| crystal | case | method | remark | wall line energy γDW (negative values indicate a preference for stripes) [meV/Å] | maximum polar displacement within a domain as a fraction of the single-domain value |
|---|---|---|---|---|---|
| uncharged 180° domain wall in an NbOI2-type monolayer of NbOCl2 | started within a pair of chains, two walls per 2 cells | r²SCAN+rVV10 | not checked against measurements; the wall may be at a saddle, and functionals differ widely | 1.03 | 0.96 |